Simulation summary

Q: What does hybrid DFT (HSE06) give for a defect pair of a monovacancy and Ge at a substitutional site in cubic diamond (carbon) (charge +1, spin 1/2, about C2h symmetry, nucleus: C with 4 C at 1.53 to 1.55 Å, 2.44 Å from the atom with the most spin, mean of 4 alike)?
A: The A(¹³C) principal value (smallest in magnitude) is 6.07 MHz, the ¹³C hyperfine tensor eigenvalue with the second-largest absolute value is 6.11 MHz, the largest-magnitude principal value of the ¹³C hyperfine tensor is 14.0 MHz and the core-polarization correction to the ¹³C Fermi-contact hyperfine coupling is -2.58 MHz.